Q: What does DFT-LDA give for a nanosheet of gallium(II) sulfide (GaS) (space group P$\bar{6}$m2, no. 187) (layer number N = 1)?
A: The hole mass (harmonic mean over directions) is 3.953 m_e.

Q: What does DFT (PBEsol) give for InZnScO$_{4}$ (space group R3m, no. 160)?
A: The hole mass (harmonic mean over directions) is 1.906 m_e, the shear modulus (Hill average) is 52.83 GPa, the Young's modulus (Hill average) is 142.4 GPa, the elastic constant C11 is 248.4 GPa and the elastic constant C12 is 155.5 GPa.

Q: What does rev-vdW-DF2 give for PAsO$_{4}$ (space group Pnma, no. 62)?
A: The hole mass (harmonic mean over directions) is 4.135 m_e.

Task: estimate the GLLB-SC result for BiSb3Se6 (space group Cm).
Answer: hole mass (harmonic mean over directions) 0.273 m_e

Q: What does WC give for SnPbBr$_{4}$ (space group C2/m, no. 12) (remark: doubtful)?
A: The hole mass (harmonic mean over directions) is 2.041 m_e.

Q: What does DFT (PBE) give for Pb$_{7}$S$_{6}$Se (space group C2/m, no. 12) (remark: doubtful)?
A: The hole mass (harmonic mean over directions) is 0.146 m_e.

Q: What does r2SCAN meta-GGA give for Mg2SnZrO6 (space group I4/m) (remark: doubtful)?
A: The hole mass (harmonic mean over directions) is 1.548 m_e.

Task: estimate the mBJ result for NbTaNa$_{2}$O$_{6}$ (space group P4/m, no. 83) (remark: doubtful).
Answer: hole mass (harmonic mean over directions) 1.880 m_e

Task: estimate the revTPSS result for PbGeCl4 (space group Pmn21).
Answer: hole mass (harmonic mean over directions) 2.314 m_e

Task: estimate the DFT (PBE) result for Zn$_{2}$Hg$_{2}$CdMg$_{3}$Te$_{8}$ (space group C2, no. 5).
Answer: hole mass (harmonic mean over directions) 0.210 m_e and energy of mixing from Cd2HgZnTe4 and Mg2HgZnTe4 in the I-4 structure 0.237 meV/atom

Q: What does DFT-LDA give for Cd$_{6}$S$_{5}$Se (space group P1, no. 1)?
A: The hole mass (harmonic mean over directions) is 0.275 m_e.

Q: What does rev-vdW-DF2 give for a sheet of WMoSe3Te (space group C2/m) (1 layer)?
A: The hole mass (harmonic mean over directions) is 0.591 m_e.

Q: What does DFT (PBEsol) give for WTeMo2O12 (space group Cm) (remark: doubtful)?
A: The hole mass (harmonic mean over directions) is 1.600 m_e.

Task: estimate the DFT (PBEsol) result for Ca2ScVO6 (space group I4/m) (remark: doubtful).
Answer: hole mass (harmonic mean over directions) 0.717 m_e

Q: What does RPBE give for InGaAl2O6 (space group R3)?
A: The hole mass (harmonic mean over directions) is 2.241 m_e.

Q: What does GLLB-SC give for Mg$_{2}$PCl (space group P$\bar{6}$m2, no. 187)?
A: The hole mass (harmonic mean over directions) is 0.797 m_e.

Q: What does DFT (PBEsol) give for YLaH$_{6}$O$_{6}$ (space group P$\bar{6}$, no. 174)?
A: The hole mass (harmonic mean over directions) is 0.994 m_e and the highest zone-centre vibration of the computed cell is 3660 cm⁻¹.

Q: What does rev-vdW-DF2 give for GaIn$_{3}$Se$_{4}$ (space group P3m1, no. 156) (remark: doubtful: the gap is so narrow that the bands may be inverted)?
A: The hole mass (harmonic mean over directions) is 0.090 m_e.

Task: estimate the DFT (PBEsol) result for GaInSc$_{2}$Si$_{4}$O$_{14}$ (space group C2, no. 5).
Answer: hole mass (harmonic mean over directions) 2.323 m_e and energy of mixing from ScInSi2O7 and ScGaSi2O7 in the C2 structure 6.930 meV/atom

Task: estimate the DFT-LDA result for CaLiH$_{3}$ (space group Pm$\bar{3}$m, no. 221).
Answer: hole mass (harmonic mean over directions) 0.226 m_e and highest zone-centre vibration of the computed cell 1414 cm⁻¹

Task: estimate the DFT (PBEsol) result for a sheet of W2MoTe4Se2.
Answer: hole mass (harmonic mean over directions) 0.515 m_e

Q: What does DFT-LDA give for GdGaO3 (space group R3c)?
A: The hole mass (harmonic mean over directions) is 1.904 m_e and the largest spin moment on one atom is 6.789 μB.

Q: What does PBE+SOC give for Zn$_{3}$SeTe$_{2}$ (space group P3m1, no. 156)?
A: The hole mass (harmonic mean over directions) is 0.142 m_e.

Task: estimate the DFT (PBEsol) result for Y4Sc2AlInN8 (space group Pm).
Answer: hole mass (harmonic mean over directions) 0.645 m_e